Simulation summary

hexagonal lanthanum oxide, N_O-Hᵢ complex, charge +1, spin 1/2, on the O site with 6 La at a mean 2.73 Å, about C1 symmetry, nucleus: La with 6 O at 2.31 to 2.79 Å and 1 N at 2.80 Å, 2.8 Å from the atom with the most spin by DD-PBE0 on HSE06 geometries (remark: this charge is never the stable one; the isotropic part lacks core polarization) → ¹³⁹La isotropic hyperfine coupling constant 5.65 MHz, anisotropic ¹³⁹La hyperfine coupling constant b (A∥ = a + 2b) 12.9 MHz